DFT results

| Compound | Symmetry | Case | Method | Result | experiment |
|---|---|---|---|---|---|
| rock-salt AgCl | - | (110) face, 3.8 Å thin film | HSE06 hybrid DFT | calculated bandgap energy 3.22 eV | bulk AgCl (rock-salt, Fm-3m): band gap = 3.2 eV (300 K, indirect) |
| ZrSe2 | P63/mmc, no. 194 | two-dimensional structure, layer number N = 1 | PBE+D3(BJ) | average nearest-neighbour interatomic distance 2.711 Å; out-of-plane distance between the outermost atoms 3.389 Å; cell length a 3.665 Å | - |